DFT results

Formula & Symmetry & System & Theory & Remark & Result \\
\hline
Hf2WPt & Fm-3m, cubic & - & DFT-r2SCAN & - & electron-phonon coupling strength λ 0.113; average distance an electron travels between collisions at 300 K 23.89 nm \\
SrCa2As2 & P-3m1 & +2.4% biaxial strain in the (0001) plane, other dimensions held & r²SCAN+D3(BJ)-ATM & without LO-TO splitting & highest phonon wavenumber at q = 0 (without LO–TO splitting) 205 cm-1 \\
ScAlN2 & I41/amd & - & DFT-r2SCAN & - & calculated bandgap energy 1.4 eV \\
La2RuSe & R-3m, rhombohedral & - & DFT-PBEsol & without LO-TO splitting & highest phonon wavenumber at q = 0 (without LO–TO splitting) 151 cm-1 \\
CaSiSeO6 & P312, trigonal & - & SOGGA11 & - & electron effective mass 0.96 m0 \\
SnPbGe2Si2 & P-1 & - & DFT (LDA) & doubtful: it includes the strain energy of another functional's geometry & E_mix (ref. SnGeSi and PbGeSi, both C2/m) 4.072 meV atom⁻¹ \\
ZrTeS4 & P2/m & +3.6% shear strain between [100] and [010] & SOGGA11-X & - & calculated bandgap energy 3.0 eV \\
Zn5S2Se2Te & R3m & -1.5% biaxial strain in the (10-10) plane & SG4 & - & volume 22 A^3/atom \\